First-principles data

Calculations on Sr3Pd2Sn3 (C2/m, No. 12) with PBEsol yield a smallest interatomic separation of 2.662 Å.
With r2SCAN, we obtain for LaCoAl (C2/m, No. 12) a smallest interatomic separation of 2.453 Å.
With HSE06, we obtain for CoI2O6 (P2_1, No. 4) a smallest interatomic separation of 1.803 Å.
Calculations on PdAu2Sn4 (C2/m) with r2SCAN yield a smallest interatomic separation of 2.727 Å.
With HSE06, we obtain for PbSnSSe (Cm, No. 8) a smallest interatomic separation of 2.552 Å.
With PBEsol, we obtain for SbVO4 (P2_1/c, No. 14) (remark: not the ground state) a smallest interatomic separation of 1.982 Å.
Calculations on Cd2ZnSeTe2 (Cm) with HSE06 yield a smallest interatomic separation of 2.466 Å.
Calculations on Sr4SbBr5 (C2/m, No. 12) with r2SCAN yield a smallest interatomic separation of 3.069 Å.
With HSE06, we obtain for MgSnGe2O6 (C2/c, No. 15) a smallest interatomic separation of 1.715 Å.
With PBEsol, we obtain for CaAuInGa (C2/m, No. 12) a smallest interatomic separation of 2.667 Å.
With PBEsol, we obtain for Co7Ge3 (C2/m, No. 12) a smallest interatomic separation of 2.305 Å.
Calculations on Ti2CoIn (C2/m, No. 12) with r2SCAN yield a smallest interatomic separation of 2.357 Å.
With PBEsol, we obtain for AgBi2S3Cl (P2_1/m, No. 11) a smallest interatomic separation of 2.601 Å.
With r2SCAN, we obtain for Ta2Nb4CN5 (C2/m, No. 12) a smallest interatomic separation of 2.192 Å.
With r2SCAN, we obtain for scandium vanadate (P2/c, No. 13) a smallest interatomic separation of 1.706 Å.
With r2SCAN, we obtain for Ti4CN3 (P2/c, No. 13) a smallest interatomic separation of 2.096 Å.
With HSE06, we obtain for SrTlO2Br (P21/m) a smallest interatomic separation of 2.020 Å.
With r2SCAN, we obtain for Bi5Sb7 (Cm, No. 8) a smallest interatomic separation of 2.907 Å.
With HSE06, we obtain for double perovskite MgLa2PtO6 a smallest interatomic separation of 2.008 Å.
Calculations on Pt3Si (C2/m) with r2SCAN yield a smallest interatomic separation of 2.341 Å.
With PBEsol, we obtain for RhCo (P2/m, No. 10) a smallest interatomic separation of 2.513 Å.
Calculations on InAu2SnBi (C2/m) with r2SCAN yield a smallest interatomic separation of 2.759 Å.
Calculations on Cd2ZnTe3 (C2) with HSE06 yield a smallest interatomic separation of 2.676 Å.
Calculations on Pt5P2 (C2/c, No. 15) with r2SCAN yield a smallest interatomic separation of 2.305 Å.
With PBEsol, we obtain for Ta3MoN4 (P2/m) a smallest interatomic separation of 2.200 Å.
Calculations on Nb2Al3 (C2/m, No. 12) with r2SCAN yield a smallest interatomic separation of 2.684 Å.
Calculations on tribarium tungstate (C2/m, No. 12) with HSE06 yield a smallest interatomic separation of 1.926 Å.
With HSE06, we obtain for MgMnF4 (C2/c, No. 15) a smallest interatomic separation of 1.963 Å.
Calculations on Pd7Ni5 (C2/m, No. 12) with r2SCAN yield a smallest interatomic separation of 2.540 Å.
Calculations on LaAgCu (C2/m, No. 12) with r2SCAN yield a smallest interatomic separation of 2.508 Å.
With r2SCAN, we obtain for AuO (P2_1/c, No. 14) a smallest interatomic separation of 2.007 Å.
With r2SCAN, we obtain for Ir2MnTe6 (C2/m) a smallest interatomic separation of 2.642 Å.